Simulation summary

PdGeS2Se (C2/m), +0.75% biaxial strain in the (010) plane
functional: PBEsol+DMFT
calculated bandgap energy: 1.25 eV